Crystal  Space group  System  Theory  Remark  Vacancy trapping energy of interstitial fluorine neglecting zero-point energy (positive when trapping is favorable) [eV]  E_bind(F_i–vacancy) incl. ZPE (attraction positive) [eV]
C1 W2  No. 162  fluorine trapped by the tungsten vacancy, F next to 3 W and 1 C  r²SCAN  not checked against measurements  1.95  1.92
N1 V1  No. 187  fluorine trapped by the nitrogen vacancy, F next to 6 V and 8 N  r²SCAN  not checked against measurements  5.61  5.66